Computed values

- amorphous InGaZnO4 of low density (4.75 g/cm³), O atom (neighbours Ga at 1.88 Å (which has 4 O), Ga at 1.90 Å (4 O), In at 2.07 Å (4 O); 2.77 Å from the defect) at an O vacancy (charge +1; the missing O was bonded to 3 In; nearest metals In at 2.0 Å, In at 2.2 Å, In at 2.3 Å, Ga at 3.3 Å and Ga at 3.7 Å): LAK on r2SCAN geometries (remark: a learned potential made the glass; this form is never the stable one in HSE06) N_s↑ − N_s↓ in the atom's PAW sphere 0.011 electrons, p-orbital spin population in the atom's PAW sphere 0.058 electrons
- a-GaZnO (Ga:Zn = 1:5), Zn atom (neighbours O at 2.01, 2.06 and 2.11 Å; nearest metal Zn at 2.92 Å; 2.1 Å from the defect) with the most spin in its sphere at an O vacancy (charge +1; the missing O was bonded to 4 Zn; nearest metals Zn at 1.8 Å, Zn at 2.1 Å, Zn at 2.3 Å, Zn at 2.5 Å and Zn at 3.4 Å): HSE06 on r2SCAN geometries (remark: a learned potential made the glass; this form is never the stable one in HSE06) N_s↑ − N_s↓ in the atom's PAW sphere 0.072 electrons, p-orbital spin population in the atom's PAW sphere 0.041 electrons, d-orbital spin population in the atom's PAW sphere 0.007 electrons
- amorphous phase of In-Ga-Zn-O with 1:1:4 cation stoichiometry, Zn atom (neighbours O at 1.90, 1.94 and 2.04 Å; nearest metal Ga at 2.87 Å; 1.99 Å from the defect) at an O vacancy (charge +1; the missing O was bonded to 1 In, 1 Ga and 2 Zn; nearest metals Ga at 1.8 Å, Zn at 2.0 Å, In at 2.5 Å, Zn at 2.6 Å and Ga at 3.2 Å): LAK on r2SCAN geometries (remark: a learned potential made the glass; this form is never the stable one in HSE06) N_s↑ − N_s↓ in the atom's PAW sphere 0.013 electrons, p-orbital spin population in the atom's PAW sphere 0.030 electrons, d-orbital spin population in the atom's PAW sphere 0.018 electrons
- amorphous phase of In-Ga-Zn-O with 1:3:6 cation stoichiometry, Ga atom (neighbours O at 1.83, 1.84, 1.87 and 1.90 Å; nearest metal Zn at 2.96 Å; 2.39 Å from the defect) at interstitial H (charge 0; as H on metal; nearest metals Zn at 1.8 Å, Zn at 1.8 Å, Ga at 2.4 Å, Ga at 2.7 Å and Zn at 3.0 Å): r2SCAN (remark: a learned potential made the glass; the structure isn't a minimum in HSE06; this form is never the stable one in HSE06) N_s↑ − N_s↓ in the atom's PAW sphere -0.002 electrons, p-orbital spin population in the atom's PAW sphere -0.003 electrons, d-orbital spin population in the atom's PAW sphere 0.000 electrons